DFT results

4H-SiC(0001), with one OH on each top Si atom, ordered monolayer of the silanetriol C12H28O3Si (O-H* + R-Si(OH)3 → O-Si(OH)2R* + H2O, R = dodecyl) by optB88-vdW on rev-vdW-DF2 geometries (remark: not checked against measurements; on the hexagonally stacked one of this polytype's two terraces; the silanes aren't cross-linked; a small difference, which magnifies errors) => reaction energy ΔE_r per molecule inserted into the monolayer (from 3.49 to 4.07 molecules/nm², negative if downhill) -2.1 eV, reaction energy ΔE_r per molecule inserted into the monolayer (from 4.07 to 4.88 molecules/nm², negative if downhill) 1.7 eV